Simulation summary

hydroxylated monoclinic HfO2(-111), with 2.3 terminal OH and 2.3 bridging OH per nm², band of the O-H stretch of OH bonded to Hf (one mode per cell) at the reacting site before the step OH* + aniline → NHPh* + H2O, 1.3 nm² cell; r²SCAN+rVV10; average length of the stretching bonds: 0.961 Å; longitudinal interatomic force constant (Cartesian IFC) of the bond: 49.7 eV/Å²